DFT results

tetragonal Al$_2$CuSe$_4$ in I$\bar{4}$2m; r²SCAN+rVV10; B$_0$: 47 GPa